{"formula": "CrCu₅P", "sg": "P4/mmm, no. 123", "xc": "DFT-PBEsol", "remark": "not the ground state", "ρ_calc [g/cc]": 7.446, "average nearest-neighbor distance [angstrom]": 2.401, "a [angstrom]": 3.767, "length of lattice vector c [angstrom]": 6.297, "d_avg (Cu site to first-shell neighbours) [angstrom]": 2.501}
{"formula": "F₆FeRb", "sg": "R3̄m, no. 166", "case": "spins parallel", "xc": "LDA+U", "theoretical energy band gap [eV]": 1.7}
{"formula": "FeNi₄Pt₃", "sg": "Pmm2, no. 25", "xc": "MGGAC", "net spin moment [μB per atom]": 0.9}
{"formula": "Nb₃S₅Te", "sg": "P31m, no. 157", "xc": "rev-vdW-DF2", "cell volume per atom [Å³/atom]": 20}
{"formula": "FeMn₄Ni₄Ru₃Sn₄", "sg": "P4̄3m, no. 215", "xc": "DFT-PBEsol", "net spin moment [μB per atom]": 1.1}
{"formula": "MoO₁₂Y₆", "sg": "R3̄, no. 148", "xc": "evGW0@r2SCAN", "theoretical direct gap E_g,dir [eV]": 4.669}
{"formula": "HgS", "sg": "P3m1, no. 156", "xc": "DFT-HSE06", "theoretical direct gap E_g,dir [eV]": 0.352, "experiment": "HgS (hexagonal, P3121): band gap 2.0 eV (300 K)"}
{"formula": "KAg2PCl6", "sg": "R3", "xc": "SevenNet-0+D3(BJ) (machine-learned potential)", "remark": "doubtful: it relaxed to a cell whose proportions differ from the given one's by over 8%", "enthalpy of formation [eV per atom]": -0.9}
{"formula": "FePd₄Pt₄", "sg": "I4/mmm, no. 139", "xc": "DFT-PBEsol", "ρ_calc [g/cc]": 16.10, "average nearest-neighbor distance [angstrom]": 2.698, "a [angstrom]": 8.230, "length of lattice vector c [angstrom]": 3.843, "mean Pd-site bond distance (CN = 12) [angstrom]": 2.730}
{"formula": "Ru₃Ta₄", "sg": "P6/mmm, no. 191", "xc": "DFT-r2SCAN", "D(E) averaged from about 0.2 eV below to about 0.2 eV above E_F [states/eV per atom]": 1.356}
{"formula": "orthorhombic N₅Ta₃", "case": "+6.75% shear strain between [001] and [010]", "xc": "DFT-PBEsol", "m_e* [mₑ]": 0.43}
{"formula": "Ca2RuBiO6", "sg": "C2/m", "xc": "DFT-r2SCAN", "enthalpy of formation [eV per atom]": -2.0}